DFT results

At the DFT (PBE) level, BaSi6N8 (space group Imm2) shows an average volume per atom of 12.2 Å³ per atom. At the HSE06 hybrid DFT level, ordered W0.5Mo0.5Se3 (space group Pmma) (under 2 GPa pressure) shows a calculated electronic band gap of 0.00 eV. According to DFT (PBE), VGaC2 (space group P3m1) (-2.25% uniaxial deformation along [0001]) (remark: doubtful) has an E_strain of 4.248 meV/atom. At the DFT-LDA level, bismuth(III) iodide (space group P-31m) shows a G_VRH of 6.44 GPa, a Hill-averaged Young's modulus of 16.47 GPa, an elastic modulus C11 of 26.41 GPa, an elastic modulus C12 of 9.25 GPa and an elastic modulus C13 of 6.04 GPa. According to r2SCAN meta-GGA, Mo3NbN4 (space group P-6m2) (-1% equibiaxial strain in (10-10)) has a DOS within ~0.2 eV of EF of 0.325 states/eV per atom, an E_strain of 4.998 meV/atom and an average in-plane normal stress (+ tensile, − compressive) of -7.741 GPa. At the r2SCAN meta-GGA level, AZTS (space group I-4) shows a calculated direct band gap of 0.958 eV. At the DFT (PBE) level, CuAlMo2O8 (space group P2) shows a calculated direct band gap of 0.647 eV. According to PET-OMat-S (machine-learned potential), Hf3V5N8 (space group Pmm2) has a G_VRH of 140.5 GPa, a Hill-averaged Young's modulus of 359.5 GPa, a ν (Hill average) of 0.279, a polycrystalline longitudinal elastic wave velocity vl of 6.925 km s⁻¹, a transverse elastic wave velocity in the polycrystal of 3.832 km s⁻¹ and a Debye temperature (elastic) of 594.2 K. According to PET-OMat-S (machine-learned potential), MoCuKN2 (space group P-4m2) has an average volume per atom of 16.6 Å³ per atom. At the DFT-LDA level, PtCuW2 (space group Pmm2) shows a DOS within ~0.2 eV of EF of 0.539 states/eV per atom and a ⟨vF⟩ of 4.044 10⁵ m/s. According to MACE-MPA-0 (machine-learned potential), MnCo2Fe3 (space group P-3m1) has an elastic modulus C44 of 74.15 GPa, a ν (Hill average) of 0.281, a polycrystalline longitudinal elastic wave velocity vl of 5.863 km s⁻¹, a transverse elastic wave velocity in the polycrystal of 3.237 km s⁻¹ and a Debye temperature (elastic) of 475.8 K. At the DFT (PBEsol) level, RuHfCaSrO6 (space group I-4) shows a lattice constant a of 5.545 Å, a c-axis lattice parameter of 8.019 Å, a calculated density of 6.778 g/cm³ and an average distance from each atom to its closest neighbor of 2.088 Å.